Crystal & Symmetry & Functional & Remark & Result \\
\hline
hexagonal cerium(III) bromide & P6$_{3}$/m & r²SCAN+U & - & spontaneous magnetization 0.093 T \\
tetragonal NdMnSbO & P4/nmm & HSE & 4f levels left out & theoretical bandgap 1.09 eV \\
ZnAl4 & R-3m & r²SCAN & - & g(E$_{F}$) 0.34 per eV per atom \\
tetragonal Na$_{2}$MgB$_{4}$N$_{4}$H$_{20}$ & I4$_{1}$/a & r²SCAN & - & in-plane (ab) hole effective mass 4.9 m0; m*$_{h}$,∥c 50 m0 \\
orthorhombic CrCmS$_{3}$ & Pnma & r²SCAN & - & formation energy from the elements -1.66 eV/atom \\
orthorhombic Ba$_{2}$Fe$_{4}$CP$_{3}$ & Amm2 & r²SCAN & - & bulk modulus B 68 GPa \\
hexagonal MgZn$_{3}$Al$_{3}$ & P6$_{3}$/m & r²SCAN & - & magnitude of the Zn quadrupole coupling constant 6.86 MHz; highest ν$_{NQR}$(Zn) 2.00 MHz; electric field gradient V$_{zz}$ at Al -0.39 ×10²¹ V/m²; EFG asymmetry parameter η at the Al site 0.88; magnitude of the Al quadrupole coupling constant 1.40 MHz; highest ν$_{NQR}$(Al) 0.376 MHz \\
Y3Fe4Si4 & I-43m & r²SCAN & - & Bader volume averaged over Y sites 15.9 Å^3; Bader volume averaged over Fe sites 14.1 Å^3; Bader volume averaged over Si sites 21.0 Å^3 \\